{"formula": "SrCa2V2O8", "sg": "R-3", "xc": "r2SCAN meta-GGA", "electron Frohlich coupling": 8.04, "hole Frohlich coupling": 8.03, "mean longitudinal polar phonon [meV]": 46}
{"formula": "tetragonal Cu6TaVTe8 (copper tantalum vanadium telluride)", "sg": "P-4m2, #115", "xc": "r²SCAN+rVV10", "remark": "without LO-TO splitting", "top optical phonon [cm-1]": 300}
{"formula": "BiCd2SbO6", "sg": "R3", "xc": "r2SCAN meta-GGA", "rms displacement at 298 K (O, c) [Å]": 0.105, "rms displacement at 298 K (O, perpendicular to c) [Å]": 0.089}
{"formula": "Cs2Li3I5", "sg": "C2/m", "case": "holes", "xc": "HSE06 with spin–orbit coupling", "Seebeck coefficient at 900 K (doping 1e+18 per cm³) [μV/K]": 684, "Seebeck coefficient at 900 K (doping 1e+19 per cm³) [μV/K]": 486, "Seebeck coefficient at 900 K (doping 1e+20 per cm³) [μV/K]": 292, "Seebeck coefficient at 900 K (doping 1e+21 per cm³) [μV/K]": 122}